First-principles data

Compound & Symmetry & Functional & Result \\
\hline
monoclinic LiCo(CO₃)₂·4H₂O & No. 9 & r²SCAN+U+rVV10 & Co 3d electron count per atom (filled states) 7.2; DOS-weighted average of E − E_VBM over occupied Co 3d states -1.51 eV; H 1s electron count per atom (filled states) 0.4; DOS-weighted average of E − E_VBM over occupied H 1s states -6.69 eV; C 2p electron count per atom (filled states) 1.4; DOS-weighted average of E − E_VBM over occupied C 2p states -5.97 eV \\
orthorhombic Ce-Pd-In compound CePdIn₂ & No. 63 & DFT (r2SCAN) & Ce 5d electron count per atom (filled states) 2.1; mean energy of the filled cerium 5d states measured from the Fermi level -2.32 eV; Ce 4f electron count per atom (filled states) 1.2; mean energy of the filled cerium 4f states measured from the Fermi level -0.35 eV; Pd 4d electron count per atom (filled states) 9.2; mean energy of the filled palladium 4d states measured from the Fermi level -3.28 eV \\
La3Ag2In4 & C2/m & DFT (r2SCAN) & In 5s electron count per atom (filled states) 1.1; mean energy of the filled indium 5s states measured from the Fermi level -5.83 eV; In 5p electron count per atom (filled states) 2.2; mean energy of the filled indium 5p states measured from the Fermi level -2.14 eV \\
monoclinic RbBSe₃ & No. 14 & r²SCAN+rVV10 & Rb 4p electron count per atom (filled states) 6.0; DOS-weighted average of E − E_VBM over occupied Rb 4p states -11.06 eV; B 2p electron count per atom (filled states) 2.3; Se 4p electron count per atom (filled states) 4.3; DOS-weighted average of E − E_VBM over occupied Se 4p states -2.90 eV \\